Calculated properties

aqueous wet-etch step in which two HF together break the In-O bond of the In₂O₃ model In(OH)₂(H₂O)-OIn(OH)₂(H₂O), via initial addition of the incoming ligand to the metal, 1 M etchant as a preformed complex, 3 added explicit waters; LC-ωPBE-D3(BJ)/SMD//B3LYP-D4 (remark: this method missed its lab check; includes the metal's uptake of water; the metal may hold too few waters; forms with a further bridge, which can be much lower, were left out); ΔGRC relative to isolated reactants (T = 25 °C) -93.8 kJ mol⁻¹; Gibbs energy of activation Δ‡G for TS1 measured from the isolated reactants (formation of the In-F bond, 25 °C) -72.7 kJ mol⁻¹; free-energy difference at 25 °C (first intermediate, with the bond intact and a non-water entering group attached to the metal, minus separated reactants) -107.2 kJ mol⁻¹; ΔG_TS2 relative to the free reactants (In-F bond forming, T = 25 °C) -76.0 kJ mol⁻¹; Gibbs free energy of the second intermediate (bond intact, new non-water ligand on the metal) relative to the separated reactants at 25 °C -119.2 kJ mol⁻¹; G(TS3, In-O breaking) − ΣG(isolated reactants) at 25 °C -80.1 kJ mol⁻¹
aqueous-phase scission of the cadmium–tellurium bond in Cd(OH)(H₂O)₂-TeH (a molecular model for CdTe) by HBr, via initial addition of the incoming ligand to the metal, 1 M etchant as a preformed complex, 3 added explicit waters; r2SCAN-D4/SMD//B3LYP-D4 (remark: this method missed its lab check; a structure keeps a stray imaginary mode; includes the metal's uptake of water; the metal may hold too few waters); ΔGRC relative to isolated reactants (T = 25 °C) -69.0 kJ mol⁻¹; Gibbs energy of activation Δ‡G for TS1 measured from the isolated reactants (formation of the Cd-Br bond, 25 °C) -56.9 kJ mol⁻¹; relative free energy of the pre-cleavage intermediate carrying a new non-aqua ligand on the metal (25 °C, sum of isolated reactants set to zero) -86.3 kJ mol⁻¹; ΔG of TS2 relative to the separated reactants (Cd–O formation and Cd–Te cleavage, 25 °C) -32.9 kJ mol⁻¹; relative Gibbs energy of the post-reaction complex (25 °C, separated reactants as zero) -41.1 kJ mol⁻¹
W-O bond breaking by acid hydrolysis (H₃O⁺, aqueous) in the WO₂(OH)-OWO₂OH cluster model of WO₃, hydrolytic pathway, 1 M etchant, 6 added explicit waters; r2SCAN-D4/SMD//B3LYP-D4 (remark: this method missed its lab check; includes the metal's uptake of water; the metal may hold too few waters; forms with a further bridge, which can be much lower, were left out); ΔGRC relative to isolated reactants (T = 25 °C) -56.2 kJ mol⁻¹; free energy barrier to W–O bond breaking measured from the isolated reactants at 25 °C -1.8 kJ mol⁻¹; relative Gibbs energy of the post-reaction complex (25 °C, separated reactants as zero) -21.2 kJ mol⁻¹
the aqueous cleavage of the Si-C bond of Si(OH)F2-CH3 (a cluster model of a low-k organosilicate) by NH2O⁻, 3 further explicit waters, etchant at 1 mol/L, associative path; ωB97M-V/SMD//B3LYP-D4 (remark: this method missed its lab check); ΔGRC relative to isolated reactants (T = 25 °C) -27.2 kJ mol⁻¹; Gibbs energy of the first transition state relative to the separated reactants (2 Si-O bonds form and H transfer, 25 °C) 69.5 kJ/mol; G(adduct intermediate) − G(separated reactants) at 25 °C 20.6 kJ mol⁻¹; Gibbs free energy change ΔG on going from the separated reactants to the second TS (Si–C scission and hydrogen transfer) at 25 °C 87.1 kJ mol⁻¹; relative Gibbs energy of the post-reaction complex (25 °C, separated reactants as zero) -127.4 kJ mol⁻¹
aqueous cleavage of the Ti-N bond of Ti(OOH)(OH)2-NHTi(OH)3 (a cluster model of titanium nitride in peroxide) by HF, 3 additional explicit water molecules, 1 M etchant, pathway in which the metal first binds the incoming group; r2SCAN-D4/SMD//B3LYP-D4 (remark: this method missed its lab check; includes the metal's uptake of water; the metal may hold too few waters; forms with a further bridge, which can be much lower, were left out); ΔGRC relative to isolated reactants (T = 25 °C) -18.0 kJ mol⁻¹; Gibbs energy of activation Δ‡G for TS1 measured from the isolated reactants (formation of the Ti-F bond, 25 °C) -3.7 kJ mol⁻¹; relative free energy of the pre-cleavage intermediate carrying a new non-aqua ligand on the metal (25 °C, sum of isolated reactants set to zero) -27.8 kJ mol⁻¹; ΔG‡(TS2) with respect to the separated reactants for Ti–N bond scission at 25 °C -22.9 kJ mol⁻¹; relative Gibbs energy of the post-reaction complex (25 °C, separated reactants as zero) -121.8 kJ mol⁻¹
solution-phase (aqueous) cleavage of Si-O in Si(OH)₃-OH by the OH⁻ ion, 4 additional explicit H₂O, etchant at 1 mol L⁻¹, associative reaction path; ωB97M-V/C-PCM//B3LYP-D4 (remark: this method missed its lab check); ΔGRC relative to isolated reactants (T = 25 °C) -12.3 kJ mol⁻¹; Gibbs energy of activation Δ‡G for TS1 measured from the isolated reactants (formation of the Si-O bond, 25 °C) 37.2 kJ mol⁻¹; G(adduct intermediate) − G(separated reactants) at 25 °C 9.6 kJ mol⁻¹; ΔG‡(TS2) with respect to the separated reactants for Si–O bond scission at 25 °C 36.0 kJ mol⁻¹; relative Gibbs energy of the post-reaction complex (25 °C, separated reactants as zero) -13.0 kJ mol⁻¹
the aqueous cleavage of the Si-C bond of Si(OH)3-CH3 (a cluster model of a low-k organosilicate) by OH⁻, 6 further explicit waters, etchant at 1 mol/L, associative path; PBE0-D3(BJ)/SMD//B3LYP-D4 (remark: this method missed its lab check); ΔGRC relative to isolated reactants (T = 25 °C) -14.7 kJ mol⁻¹; Gibbs free energy of the first transition state (Si-O bond formation and H transfer) relative to the separated reactants at 25 °C 58.8 kJ mol⁻¹; G(adduct intermediate) − G(separated reactants) at 25 °C 37.0 kJ mol⁻¹; Gibbs free energy change ΔG on going from the separated reactants to the second TS (Si–C scission and hydrogen transfer) at 25 °C 128.7 kJ mol⁻¹; relative Gibbs energy of the post-reaction complex (25 °C, separated reactants as zero) -96.6 kJ mol⁻¹
the aqueous cleavage of the Si-P bond of SiF3-PH2 (a cluster model of phosphorus-doped silicon) by F⁻, 3 further explicit waters, etchant at 1 mol/L, associative path; DLPNO-CCSD(T)/CBS//B3LYP-D4 plus ωB97M-V/SMD solvation (remark: this method missed its lab check); ΔGRC relative to isolated reactants (T = 25 °C) 37.9 kJ mol⁻¹; free energy of intermediate 1 (adduct) at 25 °C with respect to the separated reactants -23.5 kJ mol⁻¹; ΔG_TS2 relative to the free reactants (Si-O bond forming, T = 25 °C) -3.3 kJ mol⁻¹; Gibbs free energy of the second intermediate (adduct) relative to the separated reactants at 25 °C -6.7 kJ mol⁻¹; ΔG(separated reactants → TS3, 25 °C) for Si–P cleavage coupled with 3 H transfers 49.2 kJ mol⁻¹; relative Gibbs energy of the post-reaction complex (25 °C, separated reactants as zero) -108.4 kJ mol⁻¹
aqueous cleavage of the Hf-O bond of Hf(OH)3-OZr(OH)3 (a cluster model of doped or mixed HfO2) by F⁻, 3 additional explicit water molecules, 1 M etchant, pathway in which the metal first binds the incoming group; r2SCAN-D4/SMD//B3LYP-D4 (remark: this method missed its lab check; includes the metal's uptake of water; the metal may hold too few waters; forms with a further bridge, which can be much lower, were left out); ΔGRC relative to isolated reactants (T = 25 °C) -58.3 kJ mol⁻¹; Gibbs energy of activation Δ‡G for TS1 measured from the isolated reactants (formation of the Hf-F bond, 25 °C) -38.1 kJ mol⁻¹; relative free energy of the pre-cleavage intermediate carrying a new non-aqua ligand on the metal (25 °C, sum of isolated reactants set to zero) -114.0 kJ mol⁻¹; ΔG‡(TS2) with respect to the separated reactants for Hf–O bond scission at 25 °C -63.1 kJ mol⁻¹
aqueous Si-Cl hydrolysis on post-halogen-etch Si (Si(SiH₃)₃-Cl cluster) with H₃O⁺ as the acid, adduct-free direct pathway, 1 M etchant, 6 added explicit waters; ωB97M-V/C-PCM//B3LYP-D4 (remark: this method missed its lab check; probably too high, as the hydronium must stay beside the bond); ΔGRC relative to isolated reactants (T = 25 °C) 39.7 kJ mol⁻¹; activation free energy with respect to the isolated reactants at 25 °C (Si–Cl scission with Si–O formation and H transfer) 60.5 kJ mol⁻¹; relative Gibbs energy of the post-reaction complex (25 °C, separated reactants as zero) 40.9 kJ mol⁻¹
reaction Si(SiH₃)(OH)₂-SiH₃ + HF₂⁻ (Si-Si cleavage, aqueous, Si cluster model), 4 additional explicit H₂O, etchant at 1 mol L⁻¹, associative reaction path; LC-ωPBE-D3(BJ)/SMD//B3LYP-D4 (remark: this method missed its lab check); ΔGRC relative to isolated reactants (T = 25 °C) 12.7 kJ mol⁻¹; Gibbs free energy of the first transition state (Si-F bond formation and H transfer) relative to the separated reactants at 25 °C 43.9 kJ mol⁻¹; free energy of intermediate 1 (adduct) at 25 °C with respect to the separated reactants 31.0 kJ mol⁻¹; ΔG(TS2, 2 H transfers) vs. separated reactants at 25 °C 43.6 kJ mol⁻¹; Gibbs free energy of the second intermediate (adduct) relative to the separated reactants at 25 °C 39.4 kJ mol⁻¹; G(TS3) − G(separated reactants), Si–Si breaks, 25 °C 67.4 kJ mol⁻¹
aqueous oxidation of the Si-P bond of Si(OH)3-PH2 (a cluster model of phosphorus-doped silicon) by H2O2, with 3 extra water molecules treated explicitly, 1 mol L⁻¹ etchant, oxidation via a multistep mechanism; ωB97M-V/SMD//B3LYP-D4 (remark: this method missed its lab check); ΔGRC relative to isolated reactants (T = 25 °C) 20.3 kJ mol⁻¹; G(adduct intermediate) − G(separated reactants) at 25 °C 85.7 kJ mol⁻¹; relative free energy of TS2 with respect to the isolated reactants (P-O formation, Si-P and O-O bond cleavage, transfer of 2 H, at 25 °C) 113.8 kJ mol⁻¹; relative Gibbs energy of the post-reaction complex (25 °C, separated reactants as zero) -410.0 kJ mol⁻¹
aqueous cleavage of the Si-O bond of Si(OH)2-O in the ring Si(OH)2O(SiH2O)4 (a cluster model of SiO2) by HF2⁻ with NH4⁺, 3 additional explicit water molecules, 1 M preassociated etchant, associative pathway; r2SCAN-D4/SMD//B3LYP-D4 (remark: this method missed its lab check); ΔGRC relative to isolated reactants (T = 25 °C) 2.5 kJ mol⁻¹; Gibbs energy of activation Δ‡G for TS1 measured from the isolated reactants (formation of the Si-F bond, 25 °C) 37.9 kJ mol⁻¹; free energy of intermediate 1 (adduct) at 25 °C with respect to the separated reactants 19.5 kJ mol⁻¹; Gibbs free energy of the second intermediate (adduct) relative to the separated reactants at 25 °C 25.2 kJ mol⁻¹; G(TS3, Si-O breaking) − ΣG(isolated reactants) at 25 °C 36.5 kJ mol⁻¹; relative Gibbs energy of the post-reaction complex (25 °C, separated reactants as zero) 3.4 kJ mol⁻¹
the aqueous cleavage of the Si-N bond of SiCl(OH)2-NHSiH3 (a cluster model of nitride with leftover Cl) by HF2⁻, 3 further explicit waters, etchant at 1 mol/L, associative path; r2SCAN-D4/SMD//B3LYP-D4 (remark: this method missed its lab check); ΔGRC relative to isolated reactants (T = 25 °C) -2.4 kJ mol⁻¹; G(adduct intermediate) − G(separated reactants) at 25 °C -13.9 kJ mol⁻¹; ΔG‡(TS2) with respect to the separated reactants for Si–N bond scission at 25 °C -9.0 kJ mol⁻¹; relative Gibbs energy of the post-reaction complex (25 °C, separated reactants as zero) -56.5 kJ mol⁻¹
aqueous reaction of NH₃ with Ti(OH)₃-NHTi(OH)₃ (a model cluster for the oxidised surface of titanium nitride) that breaks the Ti–N bond, 3 additional explicit water molecules, 1 M etchant, pathway in which the metal first binds the incoming group; LC-ωPBE-D3(BJ)/SMD//B3LYP-D4 (remark: this method missed its lab check; includes the metal's uptake of water; the metal may hold too few waters; forms with a further bridge, which can be much lower, were left out); ΔGRC relative to isolated reactants (T = 25 °C) -32.4 kJ mol⁻¹; Gibbs energy of activation Δ‡G for TS1 measured from the isolated reactants (formation of the Ti-N bond, 25 °C) 2.8 kJ mol⁻¹; relative free energy of the pre-cleavage intermediate carrying a new non-aqua ligand on the metal (25 °C, sum of isolated reactants set to zero) -28.4 kJ mol⁻¹; relative Gibbs energy of the post-reaction complex (25 °C, separated reactants as zero) -84.3 kJ mol⁻¹
aqueous-phase scission of the gallium–nitrogen bond in GaF₂(H₂O)-NHGa(OH)₂(H₂O) (a molecular model for GaN) by H₃PO₄, 3 additional explicit water molecules, 1 M etchant, pathway in which the metal first binds the incoming group; PBE0-D3(BJ)/SMD//B3LYP-D4 (remark: this method missed its lab check; includes the metal's uptake of water; the metal may hold too few waters; forms with a further bridge, which can be much lower, were left out); ΔGRC relative to isolated reactants (T = 25 °C) -26.3 kJ mol⁻¹; Gibbs energy of activation Δ‡G for TS1 measured from the isolated reactants (formation of the Ga-O bond, 25 °C) -14.6 kJ mol⁻¹; relative free energy of the pre-cleavage intermediate carrying a new non-aqua ligand on the metal (25 °C, sum of isolated reactants set to zero) -38.1 kJ mol⁻¹; relative Gibbs energy of TS2 at 25 °C (Ga-N cleavage and 2 H transfers, separated reactants set to zero) 24.1 kJ mol⁻¹; relative Gibbs energy of the post-reaction complex (25 °C, separated reactants as zero) -66.1 kJ mol⁻¹
the aqueous oxidation of the Si-Si bond of SiH(NH2)2-SiH3 (a cluster model of silicon-rich nitride) by HO2⁻, 3 further explicit waters, etchant at 1 mol/L, multistep oxidation; PBE0-D3(BJ)/SMD//B3LYP-D4 (remark: this method missed its lab check); ΔGRC relative to isolated reactants (T = 25 °C) 11.4 kJ mol⁻¹; Gibbs energy of activation Δ‡G for TS1 measured from the isolated reactants (formation of the Si-O bond, 25 °C) 30.5 kJ mol⁻¹; G(adduct intermediate) − G(separated reactants) at 25 °C 6.8 kJ mol⁻¹; free energy of the second transition state (formation of the Si-O bond with cleavage of the Si-Si and O-O bonds) with respect to the isolated reactants at 25 °C 23.6 kJ mol⁻¹; relative Gibbs energy of the post-reaction complex (25 °C, separated reactants as zero) -530.6 kJ mol⁻¹
Si–H oxidation reaction between SiH(OH)₂-H and CH3C(O)OOH in water, with 3 extra water molecules treated explicitly, 1 mol L⁻¹ etchant, oxidation via a multistep mechanism; r2SCAN-D4/SMD//B3LYP-D4 (remark: this method missed its lab check); ΔGRC relative to isolated reactants (T = 25 °C) 11.1 kJ mol⁻¹; ΔG(separated reactants → TS1) for Si-O formation with 3 H transfers at 25 °C 54.9 kJ mol⁻¹; free energy of intermediate 1 (adduct) at 25 °C with respect to the separated reactants 31.8 kJ mol⁻¹; Gibbs free energy of the second intermediate (adduct) relative to the separated reactants at 25 °C 49.5 kJ mol⁻¹; Gibbs energy of the third transition state relative to the separated reactants (H-O forms, Si-H breaks and O-O breaks, 25 °C) 46.6 kJ/mol; relative Gibbs energy of the post-reaction complex (25 °C, separated reactants as zero) -437.7 kJ mol⁻¹
H₃PO₄-mediated scission of the Si–O bond of Si(CH₂CH₂CF₃)(OH)₂-OSiH₃, a cluster model of a low-κ film or a silane monolayer, in water, 3 additional explicit H₂O, etchant at 1 mol L⁻¹, associative reaction path; PBE0-D3(BJ)/SMD//B3LYP-D4 (remark: this method missed its lab check); ΔGRC relative to isolated reactants (T = 25 °C) 9.5 kJ mol⁻¹; ΔG(separated reactants → TS1) for Si-O formation with 2 H transfers at 25 °C 77.7 kJ mol⁻¹; G(adduct intermediate) − G(separated reactants) at 25 °C 69.2 kJ mol⁻¹; relative Gibbs energy of the post-reaction complex (25 °C, separated reactants as zero) 17.0 kJ mol⁻¹
aqueous Ge–Ge hydrolysis of the germanium model cluster Ge(GeH₃)(OH)₂–GeH₃, 1 extra explicit H2O, pure water, direct path, no adduct; ωB97M-V/SMD//B3LYP-D4 (remark: this method missed its lab check); ΔGRC relative to isolated reactants (T = 25 °C) 15.1 kJ mol⁻¹; relative free energy of the transition state with respect to the separated reactants, Ge-O forms, Ge-Ge breaks and H transfers, 25 °C 153.3 kJ mol⁻¹; relative Gibbs energy of the post-reaction complex (25 °C, separated reactants as zero) 4.9 kJ mol⁻¹
aqueous cleavage of the Ge-Ge bond of GeH2-Ge on an edge of a ten-atom cage cut from germanium and capped with H, as on a (100) face (a cluster model of germanium) by HF, adduct-free direct pathway, 1 M etchant, 3 added explicit waters; ωB97M-V/SMD//B3LYP-D4 (remark: this method missed its lab check); ΔGRC relative to isolated reactants (T = 25 °C) 23.4 kJ mol⁻¹; activation free energy with respect to the isolated reactants at 25 °C (Ge–Ge scission with Ge–F formation and 4 H transfers) 163.4 kJ mol⁻¹; relative Gibbs energy of the post-reaction complex (25 °C, separated reactants as zero) 37.9 kJ mol⁻¹
aqueous Ge–Ge hydrolysis of the germanium model cluster Ge(OH)₂F–GeH₃, +3 explicit H2O, pure H2O, associative; PBE0-D3(BJ)/SMD//B3LYP-D4 (remark: this method missed its lab check); ΔGRC relative to isolated reactants (T = 25 °C) 13.5 kJ mol⁻¹; ΔG(separated reactants → TS1) for Ge-O formation with 2 H transfers at 25 °C 56.0 kJ mol⁻¹; free energy of intermediate 1 (adduct) at 25 °C with respect to the separated reactants 52.6 kJ mol⁻¹; Gibbs free energy of TS2 (Ge–Ge bond cleavage) relative to the separated reactants at 25 °C 155.1 kJ mol⁻¹; Gibbs free energy change at 25 °C from the separated reactants to the second intermediate, with the bond broken and a new group bonded to the central atom 149.2 kJ mol⁻¹
aqueous-phase scission of the silicon–germanium bond in SiH₂(GeH₃)-GeH₃ (a molecular model for SiGe) by the F⁻ ion, 6 additional explicit H₂O, etchant at 1 mol L⁻¹, associative reaction path; ωB97M-V/SMD//B3LYP-D4 (remark: this method missed its lab check); ΔGRC relative to isolated reactants (T = 25 °C) 12.8 kJ mol⁻¹; Gibbs energy of activation Δ‡G for TS1 measured from the isolated reactants (formation of the Si-F bond, 25 °C) 46.8 kJ mol⁻¹; free energy of intermediate 1 (adduct) at 25 °C with respect to the separated reactants 40.4 kJ mol⁻¹; Gibbs free energy change at 25 °C from the separated reactants to the second intermediate, with the bond broken and a new group bonded to the central atom 64.1 kJ mol⁻¹; INT3 free energy at 25 °C referenced to infinitely separated reactants (after bond scission, with a new group on the reaction center) 60.7 kJ mol⁻¹; ΔG(TS4) vs. separated reactants (H transfer, 25 °C) 73.5 kJ mol⁻¹
breaking of the Si-O bond in a cluster model of SiO₂, Si(OH)₃-OSi(OH)₂F, by HF with H₃O⁺ participation in the aqueous phase, 3 additional explicit water molecules, 1 M preassociated etchant, associative pathway; ωB97M-V/SMD//B3LYP-D4 (remark: this method missed its lab check); ΔGRC relative to isolated reactants (T = 25 °C) 28.2 kJ mol⁻¹; ΔG(separated reactants → TS1) for Si-F formation with 2 H transfers at 25 °C 59.9 kJ mol⁻¹; free energy of intermediate 1 (adduct) at 25 °C with respect to the separated reactants 25.1 kJ mol⁻¹; Gibbs free energy of the second intermediate (adduct) relative to the separated reactants at 25 °C 45.2 kJ mol⁻¹; relative Gibbs energy of the post-reaction complex (25 °C, separated reactants as zero) 16.8 kJ mol⁻¹